crystal  symmetry  system  functional  remark  work function [eV]
LaZnAs₂  -  slab cut parallel to the (100) plane, about 8 Å thick (on the ordered crystal's own axes)  r²SCAN  -  3.85
tetragonal Pd₅Au₄Bi  P4/mmm  (110) slab, 4.7 Å film  HISS  doubtful  5.04
SrAl  R-3m  (11-20) surface, 8.9 Å film  r2SCAN+rVV10  -  3.22
Si5C3  P3m1  (11-20) surface, 7.9 Å film  HSE03  -  4.92
HfAuAl  P63/mmc  (11-20) surface, 8.9 Å film  r²SCAN  -  4.61
Mo3GeSi5  Imm2  (110) surface, 12.2 Å film  HSE  -  4.53
orthorhombic Sc₂Ru₃Al  Cmmm  (100) slab, 4.3 Å film  rev-vdW-DF2  -  3.95
orthorhombic MnFe₇  Cmmm  (100) slab, 5.6 Å film  GGA-PBEsol  -  4.03
tetragonal Hf₂CrSi₂  P4/mbm  (100) slab, 6.4 Å film  HSE  doubtful  3.70
SrPd5Bi2  Immm  (001) surface, 5.7 Å film  mTASK  -  3.86
orthorhombic Ti₂TaRu₃  Cmmm  (010) slab, 6.5 Å film  GGA-PBEsol  -  4.58
tetragonal vanadium(II) oxide (VO)  P4/nmm  (001) slab, 13.4 Å film  GGA-PBEsol  -  2.89
hexagonal W₂Fe₃P  P6₃/mmc  (101̄0) slab, 12.3 Å film  GGA-PBEsol  -  4.73
zirconium trisulphide (ZrS₃)  -  Cl_{S} center (3-fold site) in a sheet, 4.17% Cl  r²SCAN  doubtful  5.89
monoclinic Ir₂In₅  C2/c  (001) slab, 7.6 Å film  r2SCAN+SOC  -  4.23
tetragonal AgCu₅Zn₄  P4/mmm  (110) slab, 8.3 Å film  GAM  doubtful: the cells may differ in a second way, such as a distortion that only some of them made, so their differences needn't come from the stated change  4.26
Mn₂Ga₂Se₅  -  Si_{Ga} center in a sheet, 12.5% Si  HSE  not the ground state  3.72
tetragonal SrZn₂InGa  I4mm  (100) slab, 8.8 Å film  HSE  -  3.52
tetragonal CeNi₂Ge₂  I4/mmm  (100) slab, 6.1 Å film  GGA-PBEsol  -  3.87
monoclinic IrSbP  P2₁/c  (001) slab, 11.5 Å film  WC  -  4.76
rhombohedral LaRu₂NiGa₄  R3̄m  (101̄0) slab, 4.8 Å film  HSE  -  4.21
MgY2Au  -  (110) film, about 8 Å thick, with Hg for the outermost Au  vdW-DF-cx  -  3.93
La5Ga4Al  P4/mmm  (101) surface, 7.3 Å film  r²SCAN  -  3.28
tetragonal Ir₄Pt₅  I4/mmm  (100) slab, 16.5 Å film  GGA-PBEsol  -  5.22
hexagonal Zr₃RhGa₅  P6̄2m  (101̄0) slab, 17.2 Å film  HSE  -  3.58
orthorhombic Rh₂B  Pnma  (010) slab, 3.8 Å film  HSE  -  4.66
BaPt₄Al₄  -  slab cut parallel to the (101) plane, about 8 Å thick (on the ordered crystal's own axes), with Zn for the outermost Al  GGA-PBEsol  -  4.35
ditungsten trinitride (W₂N₃)  -  S_{N} center (3-fold site) in a sheet, 1 in 21  r²SCAN  doubtful  7.16
Hf2CN  P4/nmm  (110) surface, 9.1 Å film  AM05  doubtful  2.68
tetragonal SrRuGa  P4/nmm  (101) slab, 15.1 Å film  GGA-PBEsol  -  3.80
CaPt2AlGe  P4/nmm  (100) surface, 6.1 Å film  rMS-RPBEl  -  3.82
orthorhombic ZrGe₃  Cmcm  (001) slab, 7.6 Å film  r2SCAN+SOC  -  4.36